Computed values

Formula	Symmetry	System	Method	Remark	Surface energy [J/m2]
Ca$_3$Pd$_4$Sn$_2$(010) surface	C2/m, monoclinic	slab thickness = 6.8 Å	PBEsol	-	1.10
orthorhombic GdTiO$_3$(001) surface	-	slab thickness = 5.3 Å	r2SCAN	doubtful: it includes the strain energy of another functional's geometry	1.43